First-principles data

| formula | system | method | remark | ΔE_B(O 1s, initial state) with respect to the pristine-film O average [eV] | initial-state chemical shift of the O 1s XPS binding energy from the same atom's defect-free value [eV] |
|---|---|---|---|---|---|
| amorphous InGaZnO₄ quenched at 3 K/ps | O atom (bonded to 1 In and 2 Ga; 3.66 Å from the defect) at interstitial H (charge -1; as H on metal; nearest metals Zn at 1.8 Å, Zn at 2.0 Å, Ga at 2.0 Å, Ga at 2.8 Å and Zn at 3.1 Å) | r2SCAN | not checked against measurements; a learned potential made the glass; usually not the lowest form at this charge; without the cell's charged background, about 0.2 eV higher per unit of positive charge; with the core hole its sign may differ | -0.05 | -0.07 |